First-principles data

compound & symmetry & case & functional & remark & result \\
\hline
Ag3CrO4F & P-43m, #215 & - & r2SCAN & - & electronic part of the relative permittivity (ε_el) 5.50; phonon contribution to the static permittivity 5.28; refractive index 2.35; refractive index anisotropy (Δn) 0.000; sub-bandgap reflectance 0.162; electronic polarizability 18.3 Å³ per formula unit \\
gamma-triphosphorus pentanitride & Imm2, #44 & T = 600 K & r2SCAN & - & κ_L ∥ a (within one 100 nm grain) 51 W m⁻¹ K⁻¹; b-axis lattice thermal conductivity of a single 100 nm grain 9.8 W m⁻¹ K⁻¹; grain-interior phonon thermal conductivity parallel to c at 100 nm grain size 8.0 W m⁻¹ K⁻¹ \\
Zn2GeSiP4 & I-4, #82 & - & r2SCAN & - & ordinary refractive index 3.156; refractive index for polarisation parallel to the c-axis 3.188 \\
ScF3 & Pm-3m & - & r2SCAN & - & static ε_r 7.4 \\
defect chalcopyrite zinc indium telluride & - & - & r2SCAN & signs depend on the cell's orientation & frequency-doubling coefficient d14 -93.8 pm/V; frequency-doubling coefficient d31 -3.84 pm/V \\
BaNi3FeO8 & C2/m, #12 & T = 300 K & r²SCAN+U & - & cubic anharmonic force as a percentage of the harmonic force at classical thermal displacements 14; % of heat-carrying phonon scattering from 4ph processes 5; coherence contribution to lattice thermal conductivity in percent 2 \\
BiNi2O4 & Fd-3m, #227 & - & r2SCAN & - & Fermi-level density of states g(E_F) in the presence of SOC 0.31 per eV per atom \\
Zn4MnSe5 & Cm, #8 & - & r2SCAN & without LO-TO splitting & highest-frequency Γ mode without LO–TO splitting 235 cm^-1 \\
SrHfSi3O9 & P-6c2, #188 & - & r2SCAN & - & average volume per atom 13.6 Å^3/atom \\
TlSn2Br5 & I4/mcm & electrons & r²SCAN+SOC & - & peak thermoelectric power factor per relaxation time at 300 K 7.5 ×10¹⁰ W/(m K² s); peak thermoelectric power factor per relaxation time at 600 K 16 ×10¹⁰ W/(m K² s); peak thermoelectric power factor per relaxation time at 900 K 28 ×10¹⁰ W/(m K² s) \\
Ruddlesden-Popper Ba2ZrO4 & I4/mmm & Zr 3d5/2 core level & HSE06 & - & E_B referred to the valence-band maximum (VBM) 177.60 eV \\
RbFeSe2 & C2/c & - & r²SCAN+rVV10 & without LO-TO splitting & highest-frequency Γ mode without LO–TO splitting 304 cm^-1 \\